NaFeNbSe3 [P21/m]; r2SCAN shifted to the HSE06 gap; theoretical onset–gap separation (E_onset − E_gap) 0.30 eV; energy at which direct absorption first reaches 10 per micrometre 1.25 eV; linear absorption coefficient (direct transitions, 589 nm) 24 per μm; ideal solar cell efficiency for a 0.5 μm thick absorber with direct absorption only 22.5 %
rhombohedral Tl3CeBi3S8 [R-3m, no. 166]; r2SCAN+rVV10 shifted to the HSE06 gap; theoretical onset–gap separation (E_onset − E_gap) 0.48 eV; energy at which direct absorption first reaches 10 per micrometre 2.75 eV; linear absorption coefficient (direct transitions, 589 nm) 3.2 per μm; ideal solar cell efficiency for a 0.5 μm thick absorber with direct absorption only 19.8 %
AgSbSe2 [C2/c]; r2SCAN shifted to the HSE06 gap; theoretical onset–gap separation (E_onset − E_gap) 0.11 eV; energy at which direct absorption first reaches 10 per micrometre 1.31 eV; linear absorption coefficient (direct transitions, 589 nm) 30 per μm; ideal solar cell efficiency for a 0.5 μm thick absorber with direct absorption only 9.8 %
KLiCuF6 [C2/m]; r2SCAN shifted to the HSE06 gap; theoretical onset–gap separation (E_onset − E_gap) 0.00 eV; energy at which direct absorption first reaches 10 per micrometre 1.10 eV; linear absorption coefficient (direct transitions, 589 nm) 40 per μm; ideal solar cell efficiency for a 0.5 μm thick absorber with direct absorption only 31.9 %
monoclinic BaTh2S5 [P21/c, no. 14]; r2SCAN+rVV10 shifted to the HSE06 gap; theoretical onset–gap separation (E_onset − E_gap) 0.60 eV; energy at which direct absorption first reaches 10 per micrometre 3.59 eV; linear absorption coefficient (direct transitions, 589 nm) 0.00 per μm; ideal solar cell efficiency for a 0.5 μm thick absorber with direct absorption only 3.4 %
triclinic LiPdO2 [P-1, no. 2]; r2SCAN shifted to the HSE06 gap; theoretical onset–gap separation (E_onset − E_gap) 0.35 eV; energy at which direct absorption first reaches 10 per micrometre 1.73 eV; linear absorption coefficient (direct transitions, 589 nm) 9.7 per μm; ideal solar cell efficiency for a 0.5 μm thick absorber with direct absorption only 21.7 %
AgNpTiO6 [P-31c]; r2SCAN shifted to the HSE06 gap with spin–orbit coupling; theoretical onset–gap separation (E_onset − E_gap) 0.06 eV; energy at which direct absorption first reaches 10 per micrometre 1.86 eV; linear absorption coefficient (direct transitions, 589 nm) 27 per μm; ideal solar cell efficiency for a 0.5 μm thick absorber with direct absorption only 25.3 %
orthorhombic AgInSnSe3 [Cmcm, no. 63]; r2SCAN+rVV10 shifted to the HSE06 gap; theoretical onset–gap separation (E_onset − E_gap) 0.52 eV; energy at which direct absorption first reaches 10 per micrometre 2.06 eV; linear absorption coefficient (direct transitions, 589 nm) 14 per μm; ideal solar cell efficiency for a 0.5 μm thick absorber with direct absorption only 22.2 %
triclinic La12Sn5S28 [P1, no. 1]; r2SCAN+rVV10 shifted to the HSE06 gap; theoretical onset–gap separation (E_onset − E_gap) 0.12 eV; energy at which direct absorption first reaches 10 per micrometre 3.42 eV; linear absorption coefficient (direct transitions, 589 nm) 0.00 per μm; ideal solar cell efficiency for a 0.5 μm thick absorber with direct absorption only 10.2 %
orthorhombic CsGd2Ag3Te5 [Cmcm, no. 63]; r2SCAN+rVV10 shifted to the HSE06 gap; theoretical onset–gap separation (E_onset − E_gap) 0.28 eV; energy at which direct absorption first reaches 10 per micrometre 2.37 eV; linear absorption coefficient (direct transitions, 589 nm) 4.0 per μm; ideal solar cell efficiency for a 0.5 μm thick absorber with direct absorption only 21.2 %
monoclinic Tl2AuF8 [C2/m, no. 12]; r2SCAN shifted to the HSE06 gap; theoretical onset–gap separation (E_onset − E_gap) 0.50 eV; energy at which direct absorption first reaches 10 per micrometre 2.53 eV; linear absorption coefficient (direct transitions, 589 nm) 1.1 per μm; ideal solar cell efficiency for a 0.5 μm thick absorber with direct absorption only 19.8 %
Lu2GeBr2 [R-3m]; r2SCAN+rVV10 shifted to the HSE06 gap; theoretical onset–gap separation (E_onset − E_gap) 0.59 eV; energy at which direct absorption first reaches 10 per micrometre 1.11 eV; linear absorption coefficient (direct transitions, 589 nm) 27 per μm; ideal solar cell efficiency for a 0.5 μm thick absorber with direct absorption only 10.0 %
rhombohedral BiRhO3 [R3c, no. 161]; r2SCAN shifted to the HSE06 gap; theoretical onset–gap separation (E_onset − E_gap) 0.44 eV; energy at which direct absorption first reaches 10 per micrometre 2.56 eV; linear absorption coefficient (direct transitions, 589 nm) 0.00 per μm; ideal solar cell efficiency for a 0.5 μm thick absorber with direct absorption only 11.4 %
CdCrO3 [P-1]; r2SCAN+U shifted to the HSE06 gap; theoretical onset–gap separation (E_onset − E_gap) 0.13 eV; energy at which direct absorption first reaches 10 per micrometre 2.38 eV; linear absorption coefficient (direct transitions, 589 nm) 1.6 per μm; ideal solar cell efficiency for a 0.5 μm thick absorber with direct absorption only 19.0 %
triclinic Li6Co2O7 [P-1, no. 2]; r2SCAN+U shifted to the HSE06 gap; theoretical onset–gap separation (E_onset − E_gap) 0.11 eV; energy at which direct absorption first reaches 10 per micrometre 2.63 eV; linear absorption coefficient (direct transitions, 589 nm) 0.00 per μm; ideal solar cell efficiency for a 0.5 μm thick absorber with direct absorption only 12.1 %
AgTcH2Cl8 [P-1]; r2SCAN+rVV10 shifted to the HSE06 gap; theoretical onset–gap separation (E_onset − E_gap) 0.02 eV; energy at which direct absorption first reaches 10 per micrometre 1.10 eV; linear absorption coefficient (direct transitions, 589 nm) 10 per μm; ideal solar cell efficiency for a 0.5 μm thick absorber with direct absorption only 31.0 %
Cs3RbOs2O8 [P-3m1]; r2SCAN shifted to the HSE06 gap; theoretical onset–gap separation (E_onset − E_gap) 0.04 eV; energy at which direct absorption first reaches 10 per micrometre 3.42 eV; linear absorption coefficient (direct transitions, 589 nm) 0.00 per μm; ideal solar cell efficiency for a 0.5 μm thick absorber with direct absorption only 7.5 %
monoclinic Tl2MnPa2S6 [C2/m, no. 12]; r2SCAN+rVV10 shifted to the HSE06 gap; theoretical onset–gap separation (E_onset − E_gap) 0.18 eV; energy at which direct absorption first reaches 10 per micrometre 2.42 eV; linear absorption coefficient (direct transitions, 589 nm) 5.7 per μm; ideal solar cell efficiency for a 0.5 μm thick absorber with direct absorption only 23.8 %
rhombohedral Rb3Au3As2 [R-3m, no. 166]; r2SCAN+rVV10 shifted to the HSE06 gap; theoretical onset–gap separation (E_onset − E_gap) 0.21 eV; energy at which direct absorption first reaches 10 per micrometre 2.39 eV; linear absorption coefficient (direct transitions, 589 nm) 4.4 per μm; ideal solar cell efficiency for a 0.5 μm thick absorber with direct absorption only 21.3 %
Li2ZnSiTe4 [I-4]; r2SCAN+rVV10 shifted to the HSE06 gap; theoretical onset–gap separation (E_onset − E_gap) 0.53 eV; energy at which direct absorption first reaches 10 per micrometre 2.99 eV; linear absorption coefficient (direct transitions, 589 nm) 0.00 per μm; ideal solar cell efficiency for a 0.5 μm thick absorber with direct absorption only 5.7 %
trigonal BiCdIrO6 [P-31c, no. 163]; r2SCAN shifted to the HSE06 gap; theoretical onset–gap separation (E_onset − E_gap) 0.07 eV; energy at which direct absorption first reaches 10 per micrometre 0.92 eV; linear absorption coefficient (direct transitions, 589 nm) 27 per μm; ideal solar cell efficiency for a 0.5 μm thick absorber with direct absorption only 25.6 %
triclinic Tl2ReBr6 [P-1, no. 2]; r2SCAN+rVV10 shifted to the HSE06 gap; theoretical onset–gap separation (E_onset − E_gap) 0.20 eV; energy at which direct absorption first reaches 10 per micrometre 2.79 eV; linear absorption coefficient (direct transitions, 589 nm) 0.00 per μm; ideal solar cell efficiency for a 0.5 μm thick absorber with direct absorption only 7.2 %
triclinic KAg2NbBr8 [P-1, no. 2]; r2SCAN+rVV10 shifted to the HSE06 gap; theoretical onset–gap separation (E_onset − E_gap) 0.01 eV; energy at which direct absorption first reaches 10 per micrometre 1.32 eV; linear absorption coefficient (direct transitions, 589 nm) 19 per μm; ideal solar cell efficiency for a 0.5 μm thick absorber with direct absorption only 30.1 %
rhombohedral Cu4Zr7S16 [R3m, no. 160]; r2SCAN shifted to the HSE06 gap; theoretical onset–gap separation (E_onset − E_gap) 0.09 eV; energy at which direct absorption first reaches 10 per micrometre 1.97 eV; linear absorption coefficient (direct transitions, 589 nm) 11 per μm; ideal solar cell efficiency for a 0.5 μm thick absorber with direct absorption only 29.7 %